At the HSE06 hybrid DFT level, Ni3Pd (10-10) (space group No. 166) (3.7 Å film) shows a total magnetic moment per atom of 0.8 μ_B/atom. According to DFT (PBEsol), vanadium substituting for titanium in Ge2Ti2W (space group No. 127) (1 in 12) has a N(E) within ~0.4 eV of E_F of 0.498 states/eV per atom. At the r2SCAN+SOC level, NbTa4W5 (101) (space group No. 123) (9.4 Å film) shows a vacuum work function of 4.0 eV. According to r2SCAN meta-GGA, Na substituting for In in zinc-blende InSb (space group F-43m) (1 in 16) has a calculated energy of the lowest unoccupied state relative to the highest occupied state of 0.000 eV. At the PBEsol+DMFT level, a (100) thin film of Co3W (about 8 Å thick ({0001} on the underlying hexagonal axes), with Ir for the outermost Co) shows a largest lasting magnetic moment of any d shell in the paramagnetic regime of 0.413 Bohr magnetons, a maximum equal-time d-shell moment of 1.487 Bohr magnetons and a quasiparticle mass renormalization of 1.372. At the DFT (PBEsol) level, Cd3SeTe2 (010) (space group No. 9) (13.5 Å film) shows an ionization energy of 5.3 eV. At the r2SCAN meta-GGA level, AgAu2Zn4 (space group No. 166) shows a lattice parameter a of 4.382 angstrom, a lattice parameter c of 20.92 angstrom, a crystallographic density D_x of 10.93 g cm⁻³, a mean nearest-neighbour distance of 2.592 angstrom and a minimum distance between any two atoms of 2.558 angstrom. According to HSE06 hybrid DFT, CaF6Mn (010) (space group No. 12) (14.3 Å film) has a calculated band gap of 4.0 eV. According to r2SCAN meta-GGA, a (100) film of CrRh3 (about 8 Å thick, with Ga for the outermost Cr) has a total magnetic moment per atom of 0.2 μ_B/atom. According to DFT (PBEsol), Rb4SeTe (space group No. 166) has a G_H of 6.13 GPa, an isotropic Young's modulus in the Voigt–Reuss–Hill (VRH) scheme of 16.06 GPa, a second-order elastic constant C11 of 21.66 GPa, a second-order elastic constant C12 of 10.09 GPa, a second-order elastic constant C13 of 10.43 GPa and a second-order elastic constant C33 of 22.09 GPa. At the r2SCAN meta-GGA level, CaMg2Rh (010) (space group No. 62) (7.8 Å film) shows a mean nearest-neighbour distance of 2.740 angstrom, a film thickness (nucleus to nucleus) of 6.795 angstrom and a minimum distance between any two atoms of 2.632 angstrom. According to DSH, V substituting for Mo in 2H-MoTe2 (space group P63/mmc) (1 in 8) has a net magnetic moment of the simulation cell (spin only) of 1 Bohr magnetons and a maximum local spin moment of 1.996 Bohr magnetons. At the r2SCAN meta-GGA level, aluminum substituting for cobalt (site 2 of 3) in Co3Sn2Ti2 (space group No. 160) (1 in 12) shows a N(E) within ~0.4 eV of E_F of 0.269 states/eV per atom, an electron spin polarization in an energy window around E_F of 42.30 %, a net magnetic moment of the simulation cell (spin only) of 8 Bohr magnetons and a maximum local spin moment of 1.487 Bohr magnetons. At the r2SCAN meta-GGA level, Cs2Pb2STe2 (010) (space group No. 12) (5.2 Å film) shows a surface energy of 0.1 J/m2. According to DFT (PBEsol), Al substituting for Ge in YPdZnGe2 (space group I-4m2) (1 in 10) has a N(E) within ~0.4 eV of E_F of 0.231 states/eV per atom. At the DFT (PBEsol) level, AgInZr2 (space group No. 139) shows a N(E) within ~0.4 eV of E_F of 0.920 states/eV per atom. According to r2SCAN+SOC, AlGa4La (110) (space group No. 63) (12.9 Å film) (remark: doubtful: it includes the strain energy of another functional's geometry) has a surface energy of 0.7 J/m2. According to SevenNet-0 (machine-learned potential), a neutral yttrium-on-iron antisite defect in Fe3Ni2Y (space group No. 191) (36-atom cell, from the pure elements) has a formation energy of 1.1 eV. At the HISS level, Co3CuPt4 (110) (space group No. 123) (5.7 Å film) (remark: doubtful: it includes the strain energy of another functional's geometry) shows a surface energy of 1.9 J/m2. At the r2SCAN meta-GGA level, Al5Ga2InN8 (space group No. 25) shows a lattice parameter a of 2.946 angstrom, a b lattice parameter of 8.363 angstrom and a lattice parameter c of 5.925 angstrom. According to N12, Cl6GeTlV (space group No. 149) has a calculated largest gap near E_F of 1.184 eV and a calculated energy of the lowest unoccupied state relative to the highest occupied state of 0.080 eV. At the DFT (PBEsol) level, Ge2Pd3SiTi3 (space group No. 189) (remark: doubtful: the average over energy may be far from the value at the Fermi level itself, and can even change the other way) shows a N(E) within ~0.4 eV of E_F of 0.649 states/eV per atom. According to r2SCAN+rVV10, Ir5Ta4Zn (101) (space group No. 123) (11.4 Å film) has a N(E) within ~0.2 eV of E_F of 0.675 states/eV per atom. At the DFT (PBEsol) level, TaTi2O6 (space group P42/mnm) shows a bulk modulus B_0 of 224 GPa.